First-principles data

full-Heusler TiFe$_2$Si, (110) surface plane, 6.0 Å thin film by HSE06 hybrid DFT (remark: doubtful) => WF 4.15 eV
AgInBi [F$\bar{4}$3m], (110) surface plane, 4.8 Å thin film by r2SCAN meta-GGA (remark: doubtful) => WF 4.22 eV
La5AgZn4 [P4/mmm], (110) surface, 7.9 Å film by HSE06 hybrid DFT (remark: doubtful: the cells may differ in a second way, such as a distortion that only some of them made, so their differences needn't come from the stated change) => WF 3.08 eV
YZn$_2$Ga$_2$ [I4/mmm], (100) surface plane, 12.1 Å thin film by DFT-LDA => WF 4.31 eV
Ca$_3$Mg$_4$ [P6$_3$/m], (0001) surface plane, 13.6 Å thin film by DFT (PBEsol) => WF 3.19 eV
Ti$_2$TaMo$_2$ [R$\bar{3}$m], (0001) surface plane, 4.6 Å thin film by SCAN+rVV10 => WF 3.82 eV
PdNb$_2$S$_2$Se$_4$ [C2/m], 2D sheet, 2L by r²SCAN-L => WF 5.33 eV
Zr$_5$In$_3$ [Fmmm], (110) surface plane, 5.1 Å thin film by HSE06 hybrid DFT => WF 4.12 eV
Zr$_2$PdGa [P4/mmm], (110) surface plane, 4.3 Å thin film by r2SCAN meta-GGA => WF 3.75 eV
RuPdP [F-43m], (110) surface, 5.9 Å film by r2SCAN meta-GGA => WF 4.92 eV
MoPt$_3$ [Pmmm], (110) surface plane, 4.5 Å thin film by HSEsol => WF 5.51 eV
Hf5AlPb2 [I4/mcm], (101) surface, 9.8 Å film by HSE06 hybrid DFT => WF 3.70 eV